crystal & symmetry & system & functional & result \\
\hline
Cr2Se3 & #148 & +1.5% uniaxial strain along [0001] & DFT-PBEsol & average lateral strain -0.423 % \\
ordered Ge2.5Si0.5N4 & #82 & - & HSE06@PBE & calculated band-gap energy 3.96 eV \\